First-principles data

Q: What does r2SCAN give for a sheet of Sn2Te2Se (space group R-3m) (1 layer)?
A: The theoretical electronic band gap is 0.00 eV.

Task: estimate the r2SCAN result for hexagonal lanthanum lutetium oxide (11-20) (space group #194) (7.6 Å thick film).
Answer: ionization potential (IP) 4.55 eV

Task: estimate the HSE06 result for V10Ge7 (space group P-31m).
Answer: formation energy -0.41 eV atom⁻¹

Task: estimate the SOGGA result for Ti2ZnN MAX phase.
Answer: density of states N(E) averaged over approximately E_F ± 0.4 eV 0.549 states/eV per atom